First-principles data

rhombohedral InBS$_2$ (space group R$\bar{3}$m) by r²SCAN => closest B–S contact distance 1.90 angstrom, closest In–S contact distance 2.96 angstrom
tetragonal intermetallic NiAu (space group P4/nmm) by r²SCAN => ⟨ε$_2$^inter⟩ (800–2500 nm) 54
orthorhombic Ca$_2$Rh$_4$PtB$_4$ (calcium rhodium platinum boride) (space group Fmmm) by r²SCAN => ⟨ε$_2$^inter⟩ (800–2500 nm) 24
orthorhombic intermetallic YZrCu$_6$ (space group Pmm2) by r²SCAN => smallest copper–copper separation d$_{min}$ 2.46 angstrom, closest Zr–Cu contact distance 2.70 angstrom, closest Y–Cu contact distance 2.85 angstrom
monoclinic intermetallic CoRh$_3$Pt$_2$ (space group C2/m) by r²SCAN => plasma energy ħω_p 4.89 eV, square root of the mean-square Fermi velocity 3.32 ×10⁵ m/s, λ × ρ$_0$ 7.69 ×10⁻¹⁶ Ω m², smallest intraband plasma frequency 2.32 eV, plasma frequency along the direction where it is highest 6.47 eV, ρ × λ (best axis) 4.62 ×10⁻¹⁶ Ω m²
Zr2FeNi3 (space group R-3m) by r²SCAN => saturation magnetic polarisation J$_s$ 0.34 T, spin polarization at E$_F$ -10 %
monoclinic C$_{14}$H$_{14}$Cl$_2$N$_2$O$_4$Zn (space group C2/c) by r2SCAN+rVV10 => m$_e$* (15° from a*) 0.80 m₀, m$_e$*[010] 1.5 m₀, m$_e$* (15° from [001]) 26 m₀
monoclinic intermetallic Ta$_3$Nb$_2$W$_4$ (space group C2/m) by r²SCAN => elastic stiffness C11 326 GPa, elastic stiffness C12 187 GPa, elastic stiffness C13 210 GPa, elastic stiffness C22 377 GPa, elastic stiffness C23 181 GPa, elastic stiffness C33 320 GPa
orthorhombic intermetallic Ba$_3$Ag$_9$Au$_2$ (space group Immm) by r²SCAN => average partial charge on barium by Bader partitioning 1.29 e, average partial charge on silver by Bader partitioning -0.28 e, average partial charge on gold by Bader partitioning -0.66 e
monoclinic C$_8$H$_{10}$N$_4$ (space group P2$_1$/c) by r2SCAN+rVV10 => closest H–N contact distance 1.01 angstrom, closest C–H contact distance 1.08 angstrom, closest C–N contact distance 1.30 angstrom, smallest carbon–carbon separation d$_{min}$ 1.39 angstrom
orthorhombic Ti$_3$Ni$_2$Si$_3$ (titanium nickel silicide) (space group Cmcm) by HSE06 => computed bandgap 0.0 eV
TmCo6Ge6 (space group P6/mmm) by r²SCAN => volume-normalised absorption cross-section of a small spherical particle in water over 400–700 nm 12 μm²/μm³, volume-normalised absorption cross-section of a small spherical particle in water over 700–1350 nm 4.8 μm²/μm³
monoclinic K$_2$PuBr$_6$ (potassium plutonium bromide) (space group C2/m) by r2SCAN+rVV10 => E$_{hull}$ 13 meV atom⁻¹, cohesive energy 3.40 eV per atom, calculated density 4.35 g/cc, ΔE$_f$ with SOC -1.811 eV per atom
tetragonal intermetallic Hf$_2$IrIn (space group P4/mmm) by r²SCAN => (ρλ)_max (worst transport axis) 27.8 ×10⁻¹⁶ Ω m²
hexagonal Mg$_2$IrGe (magnesium iridium germanide) (space group P6$_3$/mmc) by r²SCAN => ⟨ε$_2$^inter⟩ (800–2500 nm) 11
rhombohedral ZrTiC$_2$ (zirconium titanium carbide) (space group R$\bar{3}$m) by r²SCAN => ⟨ε$_2$^inter⟩ (800–2500 nm) 26
monoclinic PbLaBr$_5$ (lead lanthanum bromide) (space group P2$_1$/m) by r2SCAN+rVV10 => average partial charge on lead by Bader partitioning 1.21 e, average partial charge on lanthanum by Bader partitioning 1.99 e, average partial charge on bromine by Bader partitioning -0.64 e
orthorhombic Ba$_2$Sn$_3$Sb$_6$ (barium tin antimonide) (space group Pnma) by r2SCAN+rVV10 => formation energy per atom -0.5 eV per atom
orthorhombic intermetallic Zr$_2$Cr$_3$Fe (space group Amm2) by r²SCAN => formation energy per atom 0.1 eV per atom
Ti2Cu3 (space group I4/mmm) by r²SCAN => number of 3d electrons per titanium atom in filled states 3.0, normalized first moment of the occupied Ti 3d projected density of states about E$_F$ -1.79 eV, number of 3d electrons per copper atom in filled states 9.7, normalized first moment of the occupied Cu 3d projected density of states about E$_F$ -3.47 eV
Sc2MgO (space group R3m) by r²SCAN => average partial charge on scandium by Bader partitioning 1.12 e, average partial charge on magnesium by Bader partitioning 0.16 e, average partial charge on oxygen by Bader partitioning -1.61 e
C14H18Cu2N2O14 (space group P-1) by r2SCAN+rVV10 => absolute value of the nuclear quadrupole coupling constant of copper 89.8 MHz, maximum copper nuclear quadrupole resonance (NQR) frequency 51.1 MHz
triclinic C$_{18}$H$_{20}$MnN$_4$O$_6$S$_2$ (space group P$\bar{1}$) by r2SCAN+rVV10 => conduction-band density-of-states effective mass 3.9 m₀, 300 K effective density of conduction-band states N$_C$ 1.9e+20 cm^-3, energy of the next same-spin conduction band above the lowest conduction band 0.19 eV, ΔE from CBM to opposite-spin CBM 0.04 eV, effective mass of a hole (m*$_h$) 14 m₀, hole density-of-states effective mass 7.5 m₀
KNaYCl5 (space group C2/c) by r2SCAN+rVV10 shifted to the HSE06 gap => photon energy at which the direct absorption coefficient reaches 1 μm⁻¹ 6.38 eV, computed energy difference ΔE (absorption onset minus band gap) 0.15 eV, photon energy at which the direct absorption coefficient reaches 10 μm⁻¹ 6.58 eV, coefficient of direct absorption for 589 nm light 0.00 per μm, ideal solar conversion efficiency of a 0.5 micron thick PV cell without phonon-assisted absorption 0.0 %